DFT results

At the EAM (force field) level, PdPt3Al8 [Pm-3m] shows an atomic volume of 17.1 Å³/atom.

At the DFT (PBEsol) level, Ba2CaAl [P4mm] (on the lattice of Sr2CaAl) shows a ρ(300 K) of 102.9 μΩ cm.

According to DFT (PBEsol), zircon-type calcium chromate (at 2.5 GPa) has an a-axis length of 7.142 Å, a unit-cell edge length c of 6.180 Å, a mass per unit volume of 3.288 g/cm³, an average nearest-neighbor distance of 1.757 Å, a minimum first-shell distance around Cr of 1.641 Å and a first-shell Cr bond distance (max.) of 1.641 Å. As measured, CaCrO4 (I41/amd) at ambient pressure has a density of 3.12 g/cm³. As measured, CaCrO4 (tetragonal, I41/amd) at ambient pressure has a = 7.265 Å.

At the r2SCAN meta-GGA level, ordered KMgAs0.5P0.5 [P4mm, No. 99] (1 + 1 superlattice) shows a mass per unit volume of 2.497 g/cm³, an average nearest-neighbor distance of 2.915 Å, an a-axis length of 4.493 Å, a unit-cell edge length c of 7.666 Å, a mean nearest-neighbour (NN) distance of phosphorus for a coordination number of 4 of 2.639 Å and a mean nearest-neighbour (NN) distance of arsenic for a coordination number of 4 of 2.694 Å.

At the r2SCAN meta-GGA level, NbNi [P4/nmm, No. 129] shows an atomic volume of 14.4 Å³/atom.

At the DFT (PBEsol) level, V3Au2 [I4/mmm] shows a bulk elastic modulus of 194 GPa.

At the r²SCAN+rVV10 level, LiPS [P21/m, No. 11] shows an enthalpy of formation of -0.78 eV atom⁻¹.

At the r2SCAN meta-GGA level, Zr3Se3S2Te [P1, No. 1] shows a m_h* (harmonic average over directions) of 0.344 m_e.

At the MVS level, K2LuGaO4 [P2/m, No. 10] (remark: doubtful) shows a m_h* (harmonic average over directions) of 1.553 m_e.

At the AM05 level, RbKPdBr2Cl2 [P2/m, No. 10] shows an isotropic shear modulus μ (Hill approximation) of 7.10 GPa, an isotropic Young's modulus in the Voigt–Reuss–Hill (VRH) scheme of 17.82 GPa, an ω_max(Γ) of the simulation cell of 322.6 cm⁻¹, a mixing energy relative to RbKPdBr4 and RbKPdCl4 in the Pmmm structure of -0.235 meV/atom, a Poisson's ratio (Hill) of 0.255 and an isotropic aggregate V_P of 2.565 km s⁻¹.

At the MACE-MPA-0 (machine-learned potential) level, Ca2OTe [P4/nmm, No. 129] shows a softest optical mode frequency at q = 0 (negative if unstable) of 55.34 cm⁻¹.

At the r²SCAN+D3(BJ)-ATM+SOC level, Cd5SSe4 [R3m] shows a computed E_gap of 0.97 eV.

At the DFT-LDA level, Zn2YSnN [P4/mmm, No. 123] (on the lattice of Mg2YSnN) shows an average DOS within approximately ±0.2 eV of the Fermi level of 0.181 states/eV per atom.

According to DFT (PBEsol), ordered CdSn0.5Si0.5P2 [I-42m, No. 121] (remark: doubtful: the gap is so narrow that the bands may be inverted) has a m_e* of 0.06 m_e.

At the DFT (PBEsol) level, ZrSSe [Pnma, No. 62] shows an enthalpy of formation of -1.44 eV atom⁻¹.

According to SevenNet-l3i5 (machine-learned potential), ZrPtZn [Cmcm, No. 63] has an enthalpy of formation of -0.83 eV atom⁻¹.